Computed values

## elementary step CH3NC(CH3)NC* + O* → CH2NC(CH3)NC* + OH* on Ru(10-15)
RPBE//rev-vdW-DF2 results
remark: not checked against measurements
energy of reaction with all species adsorbed separately: 0.20 eV

## splitting of SiH3OH* into co-products SiH3* and OH* on the (321) face of molybdenum
r²SCAN+rVV10//rev-vdW-DF2 results
remark: not checked against measurements
energy of reaction with all species adsorbed separately: -1.31 eV